First-principles data

We ran DFT (r2SCAN) on CdAlF5 (Immm) and found that its computed min. direct gap is 5.657 eV.